Within HSE06, nitrogen at the oxygen position (NO) in wurtzite ZnO (No. 186) (charge 0, spin 1/2, about Cs symmetry, nucleus: Zn with 3 O at 1.95 to 1.99 Å and 1 N at 1.98 Å, 1.98 Å from the atom with the most spin, mean of 2 alike) (remark: its structure isn't quite that of the measured centre; the isotropic part lacks core polarization) is found to have a principal ⁶⁷Zn hyperfine value (smallest in size) of 6.47 MHz, a principal ⁶⁷Zn hyperfine value (middle in size) of -8.54 MHz and a principal ⁶⁷Zn hyperfine value (largest in size) of -10.4 MHz.